First-principles data

According to DLPNO-CCSD(T)/CBS//B3LYP-D4 plus ωB97M-V/SMD solvation, the aqueous cleavage of the Si-N bond of Si(NH2)3-NHSiH3 (a cluster model of silicon nitride) by H3PO4 (3 further explicit waters, etchant at 1 mol/L, associative path) (remark: this method missed its lab check) has a ΔG(INT3, adduct) vs. separated reactants at 25 °C of -17.8 kJ mol⁻¹, a free energy of TS4 (2 hydrogen transfers) relative to the isolated reactants at 25 °C of -2.1 kJ mol⁻¹, a ΔG(INT4) vs. separated reactants (adduct, 25 °C) of -41.2 kJ mol⁻¹, a Gibbs free energy at 25 °C of the fifth transition structure (breaking Si–N bond) referenced to the infinitely separated reactants of -15.8 kJ mol⁻¹ and a ΔG of the product complex vs. separated reactants (25 °C) of -90.0 kJ mol⁻¹.
At the r2SCAN+rVV10 level, the reaction Mg(C5H5)2(g) → MgC5H5* + C5H5* (dissociative adsorption; MgC5H5 goes to the As atom and C5H5 to the Ga atom) at two bonded surface atoms (bare Ga and bare As) on unpassivated clean GaAs(110) surface (1.35 nm² simulation cell) (remark: not checked against measurements) shows a precursor-state adsorption energy before reaction (negative = bound) of -0.81 eV and a reaction energy from separated reactants to product of -0.69 eV.
At the optB88-vdW//r2SCAN+rVV10 level, the reaction BuCN → C5H8N* + H* (by C-H scission; BuCN = pentanenitrile) on Ru (0001), bare (1.01 nm² periodic slab model) (remark: r2SCAN+rVV10 missed its lab check on barriers) shows an energy barrier with respect to the adsorbed state of 0.85 eV and a saddle-point energy relative to the isolated reactants of -1.18 eV.
According to rev-vdW-DF2//r2SCAN+rVV10, the reaction O-Sn(NMe2)3* + OH → O-Sn(NMe2)2(OH)* + NMe2 (ligand's substitution by a radical; following O-H* + Sn(NMe2)4 → O-Sn(NMe2)3* + HNMe2; the grafted Sn is bonded to one O of the surface) on silanol-terminated SiO2(101) in the α-cristobalite structure, αOH = 4.9 OH/nm² (single silanols only) (1.63 nm² simulation cell) (remark: not checked against measurements; an electron probably moves on adsorption; the saddle may be that of another motion; the surface has already gained unpaired spins) has an activation energy with respect to the adsorbed reactant of 0.33 eV and an overall kinetic barrier for reaction and desorption (largest cumulative climb between any state and a later one) of 0.77 eV.
According to r2SCAN ΔSCF on r2SCAN+rVV10 geometries, an O atom (in OH; bonded to H, and to Ta of the surface) of reacted acetylacetone (enol) (split into C5H7O (on Ta) and OH (on Ta)) on clean, distorted cubic TaN(100) surface (adsorption density 0.65 nm⁻²) (remark: not checked against measurements; the thin slab distorts; the surface is metastable, as it has a lower form; the slab is probably too thin, so it may be 0.4 eV off; other products may be lower) has a core-level O 1s binding-energy shift (relative to O bonded to H and C in gaseous Hacac, after adding the adsorbate-free surface's work function) of -4.21 eV, an initial-state part of the O 1s shift (relative to O bonded to H and C in gaseous Hacac, after adding the adsorbate-free surface's work function) of -1.46 eV and a final-state (screening) part of the O 1s shift (relative to O bonded to H and C in gaseous Hacac, after adding the adsorbate-free surface's work function) of -2.75 eV.
At the PBEsol on r2SCAN geometries level, vacancy-assisted Mo migration in TiRu [Pm-3m, No. 221] (replacing titanium, with a titanium-site vacancy as its partner) (remark: not checked against measurements; activation energies built on it missed their lab check) shows a barrier to long-range 3D migration of 3.26 eV and a highest saddle-point energy for solute jumps, relative to the most stable solute–vacancy pair of 3.26 eV.
At the rev-vdW-DF2 level, the reaction H2O* + O* → 2 OH* on Si-terminated IrSi(011) (axes b < a < c) (remark: not checked against measurements) shows a reaction energy with each species adsorbed separately of -1.95 eV.
According to RPBE + Boltzmann transport, δ-Al3Pd2 (remark: the same calculation in r2SCAN missed its lab check) has an electron-phonon resistivity at 295 K along [100] of 6.49 μΩ cm, an electrical resistivity due to phonon scattering at 295 K, current along c of 8.82 μΩ cm and a directionally averaged electron-phonon resistivity at 295 K of 7.12 μΩ cm.
According to r2SCAN, the 10 O atoms (those within 4 Å of the defect) at an O vacancy (charge +2; the missing O was bonded to 1 Ga and 3 Zn; nearest metals Ga at 2.1 Å, Zn at 2.2 Å, Zn at 2.3 Å, Zn at 2.7 Å and Zn at 3.2 Å) in amorphous InGaZnO_x (In/Ga/Zn molar ratio 2/1/2) (remark: not checked against measurements; a learned potential made the glass; includes a lasting rearrangement of the glass; without the cell's charged background, about 0.2 eV higher per unit of positive charge) has an average initial-state O 1s core-level binding energy shift relative to the same atoms in the defect-free structure of 0.35 eV.
At the G0W0 from r2SCAN + r2SCAN relaxation energies level, an As interstitial defect (As_{i}) in HfO2 [Pca2_1, No. 29] (remark: a lower state may be missing; the guest may have taken a host atom's site; the host's gap may be too narrow; not converged with the cell's size; not checked against measurements) shows a transition level ε(-/3-) measured from the VBM of 4.19 eV.
According to transition-state theory on ωB97M-V//PBE0-D3(BJ), the gas-phase reaction GaCl2(NHEt) → GaHCl2 + HN=CHMe (remark: not checked against measurements) has a common logarithm of the unimolecular rate coefficient in the high-pressure limit (s⁻¹), 200 °C of -5.5, a common logarithm of the unimolecular rate coefficient in the high-pressure limit (s⁻¹), 300 °C of -2.3 and a common logarithm of the unimolecular rate coefficient in the high-pressure limit (s⁻¹), 400 °C of 0.0.
At the PBE0-D3(BJ)//ωB97X-D3(BJ) level, the gas-phase dissociation WOCl4 → WOCl3 + Cl (remark: not checked against measurements) shows a bond dissociation energy (BDE) at 0 K of 2.94 eV.
According to r2SCAN + Boltzmann transport with electron-phonon scattering, SnAuLi2 [F-43m, No. 216] (remark: this method missed its lab check on Hall coefficients for a constant mean free path) has a low-field Hall coefficient R0 at T = 295 K of 2.29 ×10⁻¹⁰ m³/C and a Hall mobility limited by electron-phonon scattering at T = 295 K of 23 cm²/Vs.
At the r2SCAN level, Fe on Al's site at the threading screw (c-type) dislocation in AlN [P63mc] (Burgers vector [0001], line along [0001], lowest core structure found, one defect per 10.0 Å of line) shows a dNN(Fe) at the dislocation core, q = 0 of 1.86 Å, a q_Löwdin(Fe) at the dislocation core, defect charge q = 0 of 1.25 e, a Hirshfeld μ(Fe), core site, charge state 0 of 2.56 μB, a distance r from the core center, most stable site, charge state 0 of 1.4 Å and a Voronoi excess volume, before segregation, of its most favourable core site at charge 0 of 3.8 %.
At the HSE06 ΔSCF on r2SCAN geometries level, an O atom (neighbours Ga at 1.84 Å (which has 4 O), In at 2.12 Å (5 O), In at 2.12 Å (5 O)) in amorphous InGaZnO4 of low density (4.75 g/cm³) (defect-free, quenched sample 5) (remark: not checked against measurements; a learned potential made the glass) shows an O 1s core-level binding energy shift relative to the O average in the defect-free film of -0.03 eV.
According to r2SCAN + Boltzmann transport (3- and 4-phonon and isotope scattering), wurtzite BeO [P6_3mc, No. 186] (at 300 K within the relaxation time approximation) has a phonon frequency at 10% cumulative lattice thermal conductivity of 2.5 THz, a phonon frequency at 50% cumulative lattice thermal conductivity of 11 THz and a phonon frequency at 90% cumulative lattice thermal conductivity of 16 THz.
According to ωB97M-V//r2SCAN+rVV10, the ligand transfer F* + AlCl(CH3)2 → CH3* + AlFCl(CH3), which hands CH3 to a top Zr atom (originally bonded to 6 F) on β-ZrF4(100) (1.54 nm² cell) (remark: not checked against measurements) has an adsorption energy of the unreacted molecule (negative = exothermic) of -1.78 eV, a ΔEr from isolated reactants to desorbed products of 0.41 eV, a ΔE from separated reactants to adsorbed products, prior to desorption of -1.48 eV and a ΔE_des of the gaseous product of 1.89 eV.
At the detailed balance with unit sticking on optB88-vdW//rev-vdW-DF2 level, SiCl3F adsorbed on Si-terminated Mo5Si3(110) (remark: the same calculation in rev-vdW-DF2 missed its lab check on binding energies) shows a log10 k_des (s⁻¹) at 200 °C of 11.4, a log10 k_des (s⁻¹) at 300 °C of 12.2 and a log10 k_des (s⁻¹) at 400 °C of 12.6.
At the RPBE//r2SCAN+rVV10 level, the reaction GeH3SiH3(g) → GeH3* + SiH3* (dissociative adsorption; the two halves go to opposite ends of two neighbouring dimers) at whichever two nearby dimer atoms give the lowest path (bare Si and bare Si) on clean Si(001)-(2×1) surface (2.36 nm² simulation cell) (remark: r2SCAN+rVV10 missed its lab check on barriers; other bonds change too) shows an activation energy with respect to the adsorbed reactant of 0.27 eV, an energy of the transition state above the separated reactants of 0.32 eV, an Ea,rev of 2.75 eV and an overall barrier height, largest energy difference between any state and a later, higher one of 0.32 eV.
According to transition-state theory on optB88-vdW//r2SCAN+rVV10, the reaction imidazole → N2C3H3* + H* (by N-H scission, opening one of the surface's Si-N bonds) on amorphous Si3N4, surface groups: 4.3 NH2/nm² + 4.3 NH/nm² (lateral cell area 1.16 nm², under 10 Pa of gas) (remark: r2SCAN+rVV10 missed its lab check on sticking probabilities; its edge-sharing tetrahedra may be unusually reactive; one patch of a glass that a learned potential made; the slab has a lower form) has an Arrhenius Ea of the reaction from the adsorbed state at 250 °C of 0.95 eV, a log10 of the first-order rate constant for reaction of the adsorbed species, in s⁻¹, at 250 °C of 3.3, a log10 of the reverse rate constant in s⁻¹ at 250 °C of 5.4 and a log₁₀ of the forward reaction rate per surface site (s⁻¹) at 250 °C, back reaction ignored of -0.9.
According to RPBE on r2SCAN+rVV10 geometries, one Sn atom on a free-standing 1H-WSe2 sheet with an isolated W vacancy (remark: the same calculation in r2SCAN+rVV10 missed its lab check) has an E_ads at the most favorable site, referenced to the isolated atom, positive for binding of 3.43 eV, an ETS − E_free atom for penetration through the sheet of -1.55 eV, an energy relative to an adatom on the pristine sheet at its deepest site of -2.97 eV and a ΔETS for passing through the sheet (ref. adatom on pristine sheet) of -1.09 eV.
According to PBEsol, S solute atom at a CSL interface of Rh(111) and Ti(0001) (1 solute per 1.00 nm², 16:13 surface unit cell match, twist angle 13.9°, Ti strain 1.6% and 1.6%) (remark: the same calculation in r2SCAN missed its lab check; an idealized interface, with no sites tried inside the Ti; a lower, rearranged form isn't counted; the conductor would break within itself first) has a change in Griffith work of interfacial separation per solute atom (Rice-Wang, negative if embrittling), solute on the titanium fracture surface of -3.10 eV.
At the HSE06 level, a substitutional Sc impurity at the Ga site (Sc_{Ga}) in beta-Ga2O3 [C2/m, No. 12] (4i Wyckoff site, 6 O neighbours, mean distance 2.00 Å) (remark: this charge state isn't settled) shows a r_min(Sc–O), charge state q = +1 of 2.01 Å, an off-centre displacement of the Sc atom at charge +1 of 0.08 Å, a r_min(Sc–O), charge state q = 0 of 2.01 Å and an off-centre displacement of the Sc atom at charge 0 of 0.05 Å.
According to HSE06, a Si monovacancy paired with a substitutional Cl impurity at the C site (V_{Si}–Cl_{C}) in 4H-SiC (polytype 4H, defect charge +1, total spin 1, occupying hexagonal silicon and quasicubic carbon lattice sites, point group close to Cs) has a combined contribution of all carbon atoms to the net spin magnetisation of 1.88 electrons, a combined contribution of all chlorine atoms to the net spin magnetisation of 0.02 electrons and a combined contribution of all silicon atoms to the net spin magnetisation of 0.10 electrons.
At the PBEsol level, wurtzite-structure GaN with 12.5% cation-site occupancy by silicon and 4.17% charge-compensating metal-site vacancies (relaxed lattice parameters and positions (zero stress), one Ga40Si6N48 SQS, no configurational averaging) (remark: not checked against measurements) shows a kt² of 1.8 %.
According to harmonic transition-state theory on optB88-vdW//rev-vdW-DF2, CH3F* → CH3* + F* on Ru/Si-terminated RuSi(110) with the CsCl structure (remark: the same calculation in rev-vdW-DF2 missed its lab check on barriers) has a base-10 logarithm of the forward reaction rate constant in s⁻¹ at 200 °C of 3.7, a base-10 logarithm of the forward reaction rate constant in s⁻¹ at 300 °C of 5.3, a base-10 logarithm of the forward reaction rate constant in s⁻¹ at 400 °C of 6.4, a log10 of the reverse rate coefficient in s⁻¹ per surface site at 300 °C, for unit coverages of the reacting species of -4.8 and a log10 of the reaction probability per gas-surface collision at 300 °C of -7.0.
At the B3LYP-D4/C-PCM level, the aqueous cleavage of the Si-O bond of SiF3-OPO(OH)2 (a cluster model of phosphosilicate glass) by water (helped by H3PO4) (3 extra explicit H2O, [etchant] = 1 M, associative pathway) (remark: this method missed its lab check) shows a ΔG at 25 °C from the lower to the upper of the two points defining the ωB97M-V barrier of 22.5 kJ mol⁻¹.
According to r2SCAN+rVV10, an S atom (in F3S; bonded to 3 F, and to 3 Ir of the surface) of reacted SF4 (split into F3S (on Ir) and F (on Ir)) on bare (111)-oriented iridium surface (adsorption density 0.98 nm⁻²) (remark: other products may be lower) has a minimum S–F bond length of 1.63 Å, a maximum S–F bond length of 1.64 Å, a length of the shortest bond from sulfur to surface iridium of 2.32 Å, a largest S(adsorbate)–Ir(surface) bond distance of 2.34 Å and a Δz above the uppermost heavy atom of the adsorbate-free surface of 1.8 Å.
At the RPBE ΔSCF on r2SCAN+rVV10 geometries level, an O atom (in OH; bonded to H, and to 2 Al and Ni of the surface; one of 2 alike) of reacted H2O2 (split into 2 × OH (on Al and Ni)) on pristine NiAl (110) facet (adsorption density 1.08 nm⁻²) (remark: not checked against measurements; other products may be lower) shows an O 1s XPS chemical shift with respect to O bonded to H and O in H2O2 gas, with the work function of the surface before adsorption added of -3.67 eV.
According to HSE06, Zr substituting for W in free-standing monolayer 2H-WTe2 has a lowest-energy charge state for a mid-gap Fermi level of -1 e, a most positive stable charge state of 0.00 e and a minimum stable charge state of -2 e.
According to PBEsol (partly with r2SCAN force constants) + T-matrix and Boltzmann transport, a substitutional Mg impurity at the B site (Mg_{B}) in c-BN (charge state +1, 2 unpaired electrons, free-carrier scattering neglected, defect concentration 1 × 10²⁰ cm⁻³) (remark: the same calculation in r2SCAN missed its lab check on dopants that give free carriers; leaves out scattering by the defect's spin or reorientation; rough, as its spin state depends on the k-points) has a mean phonon-defect scattering rate at 3 THz (mass perturbation only) of 0.028 ns⁻¹, a mean phonon-defect scattering rate at 4 THz (mass perturbation only) of 0.096 ns⁻¹, a mean phonon-defect scattering rate at 6 THz (mass perturbation only) of 0.60 ns⁻¹, a mean phonon-defect scattering rate at 8 THz (mass perturbation only) of 2.6 ns⁻¹, a mean phonon-defect scattering rate at 12 THz (mass perturbation only) of 35 ns⁻¹ and a mean phonon-defect scattering rate at 16 THz (mass perturbation only) of 63 ns⁻¹.
According to HSE06 on r2SCAN geometries, an In atom (neighbours O at 2.05, 2.12, 2.15, 2.25 and 2.27 Å; nearest metal Zn at 3.01 Å; 2.6 Å from the defect) at an O vacancy (charge +1; the missing O was bonded to 3 In and 1 Zn; nearest metals In at 2.3 Å, Zn at 2.5 Å, In at 2.5 Å, In at 2.6 Å and In at 3.0 Å) in amorphous InGaZnO_x (In/Ga/Zn molar ratio 1/3/6) (remark: not checked against measurements; a learned potential made the glass; it may ionize in a larger cell; this method's Ga and In couplings were 30 to 70% too small in two measured radicals; the isotropic part lacks core polarization; this form is never the stable one in HSE06) has a ¹¹⁵In hyperfine tensor average (Axx + Ayy + Azz)/3 of 407 MHz, a principal ¹¹⁵In hyperfine coupling constant of least magnitude of 398 MHz, a principal ¹¹⁵In hyperfine coupling constant of intermediate magnitude of 400 MHz and a largest-magnitude eigenvalue of the In-115 hyperfine matrix of 422 MHz.